Q: What does vdW-DF2 give for WMoO<sub>6</sub> (Pmma, no. 51) (Pmma-ordered, unlike-pair fraction 67%)?
A: The ΔH<sub>f</sub> is -2.39 eV/atom.

Task: estimate the MACE-MPA-0 (machine-learned potential) result for MgSnSi<sub>2</sub>O<sub>7</sub> (C2, no. 5).
Answer: shear modulus (VRH average) 68.86 GPa and Young's modulus (Voigt–Reuss–Hill average) 179.1 GPa